Calculated properties

## Cu3KS2(100) slab (space group C2/m), film thickness 13.2 Å
PBE+D3 results
ionization energy: 3.35 eV